Task: estimate the HISS+SOC result for HfTaV4 in F-43m.
Answer: near-Fermi-level density of states (DOS, window half-width ≈ 0.2 eV) 1.135 states/eV per atom

Q: What does AM05+SOC give for WMnFeAl in F-43m?
A: The near-Fermi-level density of states (DOS, window half-width ≈ 0.2 eV) is 0.266 states/eV per atom.

Q: What does DFT (PBEsol) give for Sc2NiZn in Fm-3m?
A: The near-Fermi-level density of states (DOS, window half-width ≈ 0.2 eV) is 0.658 states/eV per atom, the mean Fermi velocity ⟨v_F⟩ is 4.137 10⁵ m/s, the Hill-averaged shear modulus G_H is 42.09 GPa, the polycrystalline Young's modulus (Hill) is 110.8 GPa, the elastic stiffness coefficient c11 is 147.5 GPa and the elastic stiffness coefficient c12 is 76.85 GPa.

Q: What does optPBE-vdW give for Mn2Co in P-3m1 (remark: doubtful)?
A: The near-Fermi-level density of states (DOS, window half-width ≈ 0.2 eV) is 0.865 states/eV per atom, the spin polarisation in the vicinity of the Fermi level is 51.64 % and the largest local spin magnetic moment μ_spin is 2.833 Bohr magnetons.